With transition-state theory on RPBE//r2SCAN+rVV10, we obtain for the reaction SiH2CH3* → SiH2* + CH3* (decomposition of an adsorbed fragment; the group's CH3 moves to a surface Ge atom that is two bonds from its site, and its Si atom bonds to a surface Ge atom that is two bonds from its site) at the two atoms of one dimer (Ge-SiH2CH3 and Ge-H) on Si(001) 2×1 surface with the first layer replaced by Ge, without co-adsorbates (2.36 nm² supercell) (remark: r2SCAN+rVV10 missed its lab check on barriers; a state with two lone dangling bonds may have a lower, spin-polarized form; a structure isn't fully relaxed) a log10 of the rate constant of crossing the barrier in s⁻¹ (400 °C) of -2.1, a log10 of the rate constant of crossing the barrier in s⁻¹ (600 °C) of 1.1, a log10 of the rate constant of crossing the barrier in s⁻¹ (800 °C) of 3.1 and a log10 of the rate constant of crossing the barrier in s⁻¹ (1000 °C) of 4.5.